r2SCAN gives Li4CaMg2Si2N6 (space group C2/m, monoclinic) a net magnetization of 0.00 μ_B/atom.